Task: estimate the RPBE on r2SCAN geometries result for V_Ag at the maximum of the generalized stacking fault energy curve for 1/6[11-2] slip on (111) in silver in Fm-3m (remark: not checked against measurements).
Answer: E_seg at the site nearest the fault plane, negative for binding -0.023 eV

Q: What does HSE06 on r2SCAN geometries give for I_Te at the (111) intrinsic stacking fault in zinc telluride in F-43m (charge state +1) (remark: not checked against measurements)?
A: The dopant segregation energy at the site closest to the fault plane, taken from the side of the polar fault with the lower dopant energy, negative values meaning segregation is favored is -0.010 eV.

Task: estimate the HSE06 on r2SCAN geometries result for arsenic on a sulfur site at an I2-type (0001) stacking fault in cadmium sulfide in P63mc (charge state -1) (remark: not checked against measurements).
Answer: dopant segregation energy at the site closest to the fault plane, taken from the side of the polar fault with the lower dopant energy, negative values meaning segregation is favored 0.019 eV and minimum segregation energy over sites near the planar fault, for the side of the polar fault on which the defect has the lower energy, negative if bound to the fault -0.007 eV

Task: estimate the RPBE on r2SCAN geometries result for Ir_Pt at the (111) intrinsic stacking fault in platinum in Fm-3m (remark: not checked against measurements).
Answer: E_seg at the site nearest the fault plane, negative for binding 0.029 eV and ΔE_seg (most favorable site near the fault, negative = segregation favored) -0.018 eV

Task: estimate the HSE06 on r2SCAN geometries (VASP) result for Ca on Ga's site at the coherent twin boundary on (111) in GaAs in F-43m (a rotation twin, charge -1) (remark: not checked against measurements; uncertain by about 0.005 eV from the potential step across the fault).
Answer: dopant segregation energy at the site closest to the fault plane, taken from the side of the polar fault with the lower dopant energy, negative values meaning segregation is favored -0.066 eV and minimum segregation energy over sites near the planar fault, for the side of the polar fault on which the defect has the lower energy, negative if bound to the fault -0.100 eV

Q: What does PBEsol on rescaled r2SCAN geometries (VASP) give for S_P at the (111) intrinsic stacking fault in gallium phosphide in F-43m (charge state +1) (remark: not checked against measurements; uncertain by about 0.005 eV from the potential step across the fault)?
A: The dopant segregation energy at the site closest to the fault plane, taken from the side of the polar fault with the lower dopant energy, negative values meaning segregation is favored is -0.012 eV.

Task: estimate the RPBE on r2SCAN geometries result for Ga on Ru's site at the top of the slip by 1/3[1-100] on (0001) in Ru in P63/mmc (remark: not checked against measurements; the reference site may not be converged).
Answer: E_seg at the site nearest the fault plane, negative for binding -0.558 eV

Q: What does PBEsol on r2SCAN geometries give for Mn_Al at the (111) intrinsic stacking fault in aluminum antimonide in F-43m (charge state -1) (remark: not checked against measurements)?
A: The dopant segregation energy at the site closest to the fault plane, taken from the side of the polar fault with the lower dopant energy, negative values meaning segregation is favored is -0.001 eV and the minimum segregation energy over sites near the planar fault, for the side of the polar fault on which the defect has the lower energy, negative if bound to the fault is -0.012 eV.